Computed values

Compound, Case, Method, Remark, Result
amorphous InZnO_x (In/Zn = 1/2), "Zn atom (bonded to 4 O at 1.94 to 2.01 Å) (the higher in coupling of 2 such), undefected host, quenched structure no. 7", r2SCAN with semicore states, such values missed their lab check; a learned potential made the glass, C_Q(⁶⁷Zn) -16.6 MHz
amorphous GaZnO_x (Ga/Zn = 1/2), "Zn atom (bonded to 4 O; 3.84 Å from the defect) at an O vacancy holding one H (charge -1; as H on metal; the missing O was bonded to 1 Ga and 3 Zn; nearest metals Zn at 1.8 Å, Zn at 1.9 Å, Zn at 1.9 Å, Ga at 2.3 Å and Zn at 3.2 Å)", DFT (r2SCAN), "such values missed their lab check; a learned potential made the glass; metals trap two of the electrons, and in HSE06 such forms are almost never as stable as charge +1", C_Q(⁶⁷Zn) -16.2 MHz; η_Q 0.51
amorphous InZnO_x (In/Zn = 1/5), "Zn atom (with a share of the trapped electrons; neighbours O at 1.97, 2.04 and 2.16 Å; nearest metal In at 2.61 Å; 3.68 Å from the defect) at an O vacancy holding one H (charge -1; as H on metal; the missing O was bonded to 2 In and 2 Zn; nearest metals Zn at 1.8 Å, In at 2.3 Å, In at 2.4 Å, Zn at 2.7 Å and Zn at 3.6 Å)", LAK on r2SCAN geometries, "such values missed their lab check; a learned potential made the glass; it may ionize in a larger cell; metals trap two of the electrons, and in HSE06 such forms are almost never as stable as charge +1; the sign means little, as η is near 1", C_Q(⁶⁷Zn) 12.3 MHz; η_Q 0.98
amorphous Ga-Zn oxide (Ga:Zn = 1:5), "Zn atom (bonded to 4 O; 3.43 Å from the defect) at interstitial H (charge -1; as H on metal; nearest metals Zn at 1.6 Å, Zn at 1.6 Å, Zn at 2.8 Å, Zn at 2.9 Å and Zn at 3.2 Å)", LAK on r2SCAN geometries, such values missed their lab check; a learned potential made the glass; usually not the lowest form at this charge; includes a lasting rearrangement of the glass, C_Q(⁶⁷Zn) 24.9 MHz